r2SCAN meta-GGA gives Al12P9Sb2As [Cm] (remark: doubtful) an electron effective mass of 0.33 m_e.
PBE+D3(BJ) predicts that the (11-20) surface of GaAlNAs [P3m1] (5.4 Å film) has an ionization potential of 5.11 eV.
vdW-DF-cx predicts that the (001) surface of marcasite FeTe2 [Pnnm] (9.7 Å film) has a work function of 4.71 eV.
DFT (PBEsol) predicts that a neutral N vacancy defect in Ga2NP [P3m1] (36-atom cell, from the pure elements) has a formation energy of 1.71 eV.
DFT (PBE) gives Ru2Fe2PdNi3 [P4mm] a formation energy of 0.10 eV/atom.
DFT-LDA predicts that HInO2(100) surface [Pmn2_1] (9.8 Å film) (remark: doubtful) has a shortest distance between two atoms of 1.106 Å.
DFT (PBEsol) predicts that Sn2Si3C2Ge3 [R3m] (remark: without LO-TO splitting) has a highest zone-center phonon of 708 cm-1.
DFT (PBE) predicts that the (010) surface of TiNbO4 [Cmmm] (10.1 Å film) (remark: doubtful: it includes the strain energy of another functional's geometry) has a surface energy of 0.56 J/m2.